Simulation summary

TASK run on N substituting for O near the a-SiO2/a-InGaZnO4 interface, depth in a-InGaZnO4 = 1.3 Å, relative to interface 1 (remark: one site in one model; includes a wider rearrangement of the stack; an unsure charge correction; its depth differs with its charge; the same calculation in HSE06 missed its lab check) finished: E_t − E_v (+3/+2), a-InGaZnO4 = 1.45 eV